Calculated properties

PBEsol run on W2InCuSe8 [C2/c] finished: crystal density = 7.286 g cm⁻³, nearest-neighbor distance averaged over all atoms = 2.440 angstrom, unit-cell parameter a = 11.35 angstrom, lattice parameter b = 15.18 angstrom, unit-cell edge length c = 6.235 angstrom, β (conventional cell) = 91.23 °